(110)-oriented Ti2CrIr surface [Fm-3m], 8.6 Å thin film by r2SCAN+rVV10 -> net moment 0.54 μB/atom
(10-10)-oriented Mo3Co3Al2 surface [R32], 8.0 Å thin film by r2SCAN+rVV10 -> work function 4.57 eV
LaMn2BSi2 [P4/mmm], neutral silicon-on-boron antisite defect, 24-atom simulation cell, with respect to the elemental phases by DFT-HSE06 (remark: doubtful: it includes the strain energy of another functional's geometry) -> defect formation energy 5.63 eV
Mg9Si5 [P63/m], Pb substituting for Si (site 3 of 3), 1 in 10 by optB88-vdW (remark: doubtful: it includes the strain energy of another functional's geometry) -> substitution energy 0.42 eV
MnP-type PdGe [Pnma], (110) surface, 9.1 Å film by PET-OMAD-S (machine-learned potential) -> surface energy 1.30 J/m2
Hf2MnNi9 [P4/mmm], neutral nickel vacancy (site 4 of 4), 48-atom supercell by DFT-r2SCAN -> density of states within about 0.4 eV of the Fermi level 0.486 states/eV per atom, spin polarisation near the Fermi level -25.78 %, net spin moment of the cell 22.09 μB, largest spin moment on one atom 3.876 μB
Hf2CoNi6, (001) surface slab, thickness: approx. 12 Å, indexing: ordered cell, substitution: Pd for outermost Ni by DFT-HSE06 -> density of states within about 0.2 eV of the Fermi level 0.358 states/eV per atom, spin polarisation near the Fermi level -15.15 %, largest spin moment on one atom 1.890 μB
PbAt2 [Cmc2_1] by rVV10 -> volume 45.2 Å³/atom
FeNi6 [R-3] by r2SCAN+rVV10 -> net moment 1.04 μB/atom
(010)-oriented V3Cu surface [Cmmm], 9.7 Å thin film by optB88-vdW (remark: doubtful: it includes the strain energy of another functional's geometry) -> surface energy 2.37 J/m2
BaPdP [P213], neutral Pd-on-P antisite, 24-atom cell, from the pure elements by DFT-r2SCAN -> defect formation energy 1.97 eV
NiAuSn8Sb10 [Cmmm] by DFT-PBEsol -> bulk modulus 62 GPa
Ga3AlIn2Sb3As3 [P1] by SCAN (remark: doubtful: it includes the strain energy of another functional's geometry) -> energy of formation -0.24 eV/atom
Ba2MgGa4Al3 [P-4m2], neutral Ba vacancy, 30-atom cell, from the pure elements by DFT-HSE06 (remark: doubtful: it includes the strain energy of another functional's geometry) -> defect formation energy 3.45 eV
TiMo3S2Se6 [P3m1] by optB88-vdW -> density of states within about 0.4 eV of the Fermi level 0.162 states/eV per atom
LaAg6Al6 [C2/m], neutral lanthanum self-interstitial, 26-atom supercell by DFT-PBEsol -> density of states within about 0.4 eV of the Fermi level 0.359 states/eV per atom
In3AsS2 [Immm] by DFT-HSE06 (remark: doubtful: it includes the strain energy of another functional's geometry) -> energy of formation -0.39 eV/atom
half-Heusler TaCoSn, aluminum substitutional on tin, 1 of 8 replaced by DFT-r2SCAN -> lattice constant a 5.901 Å, mean distance from the doped site to its 4 nearest neighbours 2.511 Å, change in volume per atom -1.044 %
MgCd3HgTe5 [Cm], (010) surface, 6.9 Å film by WC -> calculated smallest direct gap 1.516 eV
AgCu7 [P2/m], gold substitutional on copper (site 5 of 5), 1 of 28 replaced by BEEF-vdW (remark: doubtful: it includes the strain energy of another functional's geometry) -> substitution energy -0.11 eV
AlIn5Ga2Te4Se4 [Pm] by HSE06+D3 -> volume 31.2 Å³/atom
Ga4NPAs2 [Amm2], tellurium substitutional on arsenic, 1 of 8 replaced by DFT-r2SCAN -> substitution energy 0.42 eV
PdCuAl2 [Fm-3m], nickel substitutional on palladium, 1 of 8 replaced by DFT-HSE06 -> density of states within about 0.4 eV of the Fermi level 0.170 states/eV per atom
(11-20)-oriented Sc2SbSe surface [P-6m2], 3.9 Å thin film by r2SCAN+SOC (remark: doubtful: it includes the strain energy of another functional's geometry) -> surface energy 0.62 J/m2